PBEsol gives Hg₃Zn₃Te₅Se (P31m) a mixing enthalpy with respect to P3m1 HgZnSe₂ and P3m1 HgZnTe₂ of 9.538 meV per atom.